CHOH* -> COH* + H* on RhSi(011) with the MnP structure, Si-terminated, in the b < a < c setting was studied in harmonic transition-state theory on RPBE//rev-vdW-DF2, where its log10 k_fwd (s⁻¹) at 200 °C equals -1.5, its log10 k_fwd (s⁻¹) at 300 °C equals 1.1, its log10 k_fwd (s⁻¹) at 400 °C equals 2.9 and its log10 of the reverse reaction rate per site in s⁻¹ at unit coverages and 300 °C equals 6.8.
the reaction RhCp(CO)2* → Rh(CO)2* + (Cp)* on Rh(111) precovered with 5.7 NH per nm² (1.57 nm² cell) was studied in harmonic transition-state theory on rev-vdW-DF2 (remark: this method missed its lab check on clean surfaces' barriers; the barrier may be too high, as the path starts above the reactants' lowest state; DFT didn't follow the whole path; may be too fast, as any rise to the separated fragments isn't counted), where its log10 k_fwd (s⁻¹) at 200 °C equals 2.1, its log10 k_fwd (s⁻¹) at 300 °C equals 3.9, its log10 k_fwd (s⁻¹) at 400 °C equals 5.3 and its log₁₀ of the reaction probability per gas-surface collision at 300 °C, without blocking by the layer equals 0.0.
the surface reaction HCN_ads → CH_ads + N_ads on single-crystal Ru(10-15) was studied in harmonic transition-state theory on RPBE//rev-vdW-DF2, where its log10 k_fwd (s⁻¹) at 200 °C equals 4.3, its log10 k_fwd (s⁻¹) at 300 °C equals 5.8, its log10 k_fwd (s⁻¹) at 400 °C equals 6.9, its log10 of the reverse reaction rate per site in s⁻¹ at unit coverages and 300 °C equals 1.1 and its log₁₀ of the surface reaction probability per collision from the gas phase at 300 °C equals 0.0.
Within harmonic transition-state theory on rev-vdW-DF2, Ti(NH)F2(ads) → Ti(NH)F(ads) + F(ads) on TiN(100) with mixed N/Ti termination (remark: this method missed its lab check on barriers) is found to have a log10 k_fwd (s⁻¹) at 200 °C of -5.9, a log10 k_fwd (s⁻¹) at 300 °C of -2.7, a log10 k_fwd (s⁻¹) at 400 °C of -0.4 and a log10 of the reverse reaction rate per site in s⁻¹ at unit coverages and 300 °C of 5.2.
Within harmonic transition-state theory on RPBE//rev-vdW-DF2, Al(C2H5)3I* → Al(C2H5)2I* + C2H5* on Al/Sc-terminated Al3Sc(111) (remark: no saddle, as the path falls straight to the products) is found to have a log10 k_fwd (s⁻¹) at 200 °C of 5.9, a log10 k_fwd (s⁻¹) at 300 °C of 6.8 and a log10 k_fwd (s⁻¹) at 400 °C of 7.5.
SiH3N(CH3)2* dissociation into N(CH3)2* and SiH3* on Mo(110) was studied in harmonic transition-state theory on optB88-vdW//rev-vdW-DF2 (remark: the same calculation in rev-vdW-DF2 missed its lab check on barriers; it probably has a faster way to split), where its log10 k_fwd (s⁻¹) at 200 °C equals 8.8, its log10 k_fwd (s⁻¹) at 300 °C equals 9.7, its log10 k_fwd (s⁻¹) at 400 °C equals 10.3, its log10 of the reverse reaction rate per site in s⁻¹ at unit coverages and 300 °C equals 6.4 and its log₁₀ of the surface reaction probability per collision from the gas phase at 300 °C equals 0.0.
the reaction SiHF3* → SiHF2* + F* on Si-terminated TaSi2(10-12) was studied in harmonic transition-state theory on rev-vdW-DF2 (remark: this method missed its lab check on barriers; a lower path, on which other bonds change too, may exist), where its log10 k_fwd (s⁻¹) at 200 °C equals 2.8, its log10 k_fwd (s⁻¹) at 300 °C equals 4.4, its log10 k_fwd (s⁻¹) at 400 °C equals 5.4, its log10 of the reverse reaction rate per site in s⁻¹ at unit coverages and 300 °C equals 3.8 and its log₁₀ of the surface reaction probability per collision from the gas phase at 300 °C equals -9.0.
Within harmonic transition-state theory on optB88-vdW//rev-vdW-DF2, the surface reaction SiHF3_ads → SiHF2_ads + F_ads on single-crystal Ir(111) (remark: the same calculation in rev-vdW-DF2 missed its lab check on barriers; it probably has a faster way to split) is found to have a log10 k_fwd (s⁻¹) at 200 °C of 1.0, a log10 k_fwd (s⁻¹) at 300 °C of 2.8, a log10 k_fwd (s⁻¹) at 400 °C of 4.2, a log10 of the reverse reaction rate per site in s⁻¹ at unit coverages and 300 °C of 9.2 and a log₁₀ of the surface reaction probability per collision from the gas phase at 300 °C of -10.0.
the reaction H2O* + Cl* → HCl* + OH* on Al-terminated RuAl(100) was studied in harmonic transition-state theory on rev-vdW-DF2 (remark: this method missed its lab check on barriers; a lower minimum lies just before the saddle), where its log10 of the forward reaction rate per site in s⁻¹ at unit coverages and 200 °C equals 4.2, its log10 of the forward reaction rate per site in s⁻¹ at unit coverages and 300 °C equals 5.8 and its log10 of the forward reaction rate per site in s⁻¹ at unit coverages and 400 °C equals 6.9.
Within harmonic transition-state theory on rev-vdW-DF2, the reaction COOH* → CO2* + H* on Si-terminated tetragonal MoSi2(112) (remark: this method missed its lab check on barriers) is found to have a log10 k_fwd (s⁻¹) at 200 °C of 12.5, a log10 k_fwd (s⁻¹) at 300 °C of 12.6, a log10 k_fwd (s⁻¹) at 400 °C of 12.7 and a log10 of the reverse reaction rate per site in s⁻¹ at unit coverages and 300 °C of 4.6.
Within harmonic transition-state theory on r²SCAN+rVV10//rev-vdW-DF2, SiCl2F(ads) → SiCl2(ads) + F(ads) on CoSi(100) with mixed Co/Si termination (remark: the same calculation in rev-vdW-DF2 missed its lab check on barriers; the slab's lower magnetic state isn't used) is found to have a log10 k_fwd (s⁻¹) at 200 °C of 8.1, a log10 k_fwd (s⁻¹) at 300 °C of 9.0, a log10 k_fwd (s⁻¹) at 400 °C of 9.5 and a log10 of the reverse reaction rate per site in s⁻¹ at unit coverages and 300 °C of 11.8.
the dissociation of Co(cyclo[C(CHCH3)CHCHCHCH])* into Co* and cyclo[C(CHCH3)CHCHCHCH]* on the Si-terminated CoSi2(111) surface was studied in harmonic transition-state theory on optB88-vdW//rev-vdW-DF2 (remark: the same calculation in rev-vdW-DF2 missed its lab check on barriers; the program warned about an electronic state), where its log10 k_fwd (s⁻¹) at 200 °C equals -0.6, its log10 k_fwd (s⁻¹) at 300 °C equals 1.8, its log10 k_fwd (s⁻¹) at 400 °C equals 3.5 and its log10 of the reverse reaction rate per site in s⁻¹ at unit coverages and 300 °C equals 8.6.